According to HSE, H_i-Va_N in c-boron nitride (remark: the atom fills the vacancy; v_N–H_i can rearrange into a lower defect; v_N can rearrange into a lower defect) has a binding energy E_b (energy cost of separating the pair) for Va_N⁺ + H_i⁺ -> (Va_N–H_i)²⁺ of 3.27 eV.
According to r2SCAN with HSE06 band edges, the point defect Ni_Zn in BaZnPF (space group P4/nmm, no. 129) has a (+/0) level relative to the valence band maximum of 0.36 eV, a (+/0) level's depth below the conduction band minimum of 0.87 eV, a (0/−) level relative to the valence band maximum of 1.00 eV and a (0/−) level's depth below the conduction band minimum of 0.22 eV.
At the r2SCAN+rVV10 level, barium diselenide (space group I4_1/amd, no. 141) shows an energy above the hull (EAH) of 63 meV/atom, a crystal binding energy relative to isolated atoms of 4.12 eV/atom and a density of 4.97 g/cc. Measurements on BaSe2 (ThC2 type, C2/c) find a density of 4.94 g/cm³ (X-ray diffraction).
According to r2SCAN+rVV10 with HSE06 band edges, the point defect Va_In in CdIn4P4Se (space group R3m, no. 160) (position 3a, x/a = 0, y/b = 0, z/c = 0.59) has a (2−/3−) level relative to the valence band maximum of 0.97 eV and a (2−/3−) level's depth below the conduction band minimum of 0.28 eV.
At the r²SCAN level, a randomly substituted solid solution of (Ga0.25Al0.75)2O3 (space group R-3c, no. 167) shows a formation energy from the elements of -2.99 eV/atom.
At the r²SCAN level, the (100) surface of Ti3Mn2In (space group P4/mmm, no. 123) (half a plane of Ti termination above Mn2In) shows a surface energy per unit area of 2.24 J m⁻².
At the r²SCAN level, Va_Ga-O_As in zinc blende gallium arsenide (space group F-43m, no. 216) shows a (0/−) level relative to the valence band maximum of 0.10 eV and a (−/2−) level relative to the valence band maximum of 0.33 eV.
At the r2SCAN+U level, the (01-12) surface of neodymium ferroborate (space group R32, no. 155) (half a plane of O termination above FeB, half a plane of O and O) shows an outward relaxation of surface O atoms relative to the slab center of -0.30 angstrom.
According to r2SCAN+rVV10 with HSE06 band edges, the point defect K_Ba in Ba2BiInSe5 (space group Cmc2_1, no. 36) (position 4a, x/a = 0, y/b = 0.13, z/c = 0.37) (remark: further charges may be stable) has a (+/−) level relative to the valence band maximum of 0.06 eV and a (+/−) level's depth below the conduction band minimum of 1.72 eV.
At the r2SCAN with HSE06 band edges level, the point defect As_P in RuSi4P4 (space group P1, no. 1) (1a (0.34, 0.23, 0.76), allowed μ_i giving the lowest defect ΔH_f) shows a defect formation energy of the 0 charge state for E_F at the valence band edge of 0.10 eV and a defect formation energy of the -2 charge state for E_F at the valence band edge of 5.25 eV.
According to DD-RSH-CAM, the point defect Mg_Y in zircon-type yttrium arsenate (space group I4_1/amd, no. 141) (remark: further charges may be stable) has a (0/−) level relative to the valence band maximum of 2.46 eV and a (0/−) level's depth below the conduction band minimum of 5.69 eV.
According to HSE, the (10-14) surface of Ba2TeSe (space group R-3m) (ending in Ba2TeSe over Ba2TeSe, from the bulk band edges) has an electron affinity of 2.32 eV.